r2SCAN+rVV10 gives AgMgGaTe3 (Cc, No. 9) a formation energy of -0.5 eV/atom.
r2SCAN gives Os2Be2Al (P4/mbm, No. 127) a resistivity times mean free path of 19.2 10⁻¹⁶ Ω m², a resistivity times mean free path, along the best axis of 18.6 10⁻¹⁶ Ω m², a resistivity times mean free path, along the worst axis of 19.4 10⁻¹⁶ Ω m² and a spin polarisation of the current, negative for the minority spin of 0.00 %.
HSEsol predicts that BeGeAs2 (I-42d, No. 122) has a theoretical least direct gap of 1.59 eV, a theoretical band gap with spin-orbit coupling of 1.10 eV, a density of 4.98 g/cm³ and an energy above competing phases of -65 meV/atom.
r2SCAN predicts that the (100) surface of Nb2O3 (C2/c) has a surface energy of 1.4 J/m2.
HSE06 predicts that pyrite PtP2 has a theoretical band gap of 1.7 eV.
r2SCAN+rVV10 gives MgBeSe2 (I-42d, No. 122) a formation energy of -1.2 eV/atom.
r2SCAN predicts that the (10-1) surface of Y3AsSe2 (C2/m) has a work function of 2.6 eV.
r2SCAN gives Zr2Rh3Pd3 (Pmmm, No. 47) a volume of 16 Å³/atom.